2H-WS2 by HSE06+D3 => theoretical band-gap energy 1.67 eV [expt.: band gap 1.4 eV (indirect, bulk)]
InPS3Se (#1) by DFT (PBEsol) => mh* (harmonic average over directions) 0.716 m0, modulus of rigidity (Hill average) 11.92 GPa, Hill Young's modulus EH 29.91 GPa, Poisson's ratio (Hill) 0.255, polycrystalline longitudinal sound velocity 3.178 km/s